Simulation summary

Rb5NaS2Te (space group P4/mmm)
functional: HISS
G_VRH: 4.70 GPa
Young's modulus (Voigt–Reuss–Hill average): 12.61 GPa
elastic modulus C11: 25.80 GPa
elastic modulus C12: 3.15 GPa
elastic modulus C13: 8.03 GPa
elastic modulus C33: 30.11 GPa